{"compound": "substitutional Cl on the Si sublattice at the (211) twin boundary in C11b MoSi2", "system": "areal solute density 1/0.85 nm⁻²", "method": "r²SCAN", "remark": "not checked against measurements", "lowest segregation energy, referenced to a substitutional site in bulk MoSi2 (negative values favour segregation) [eV]": -1.77}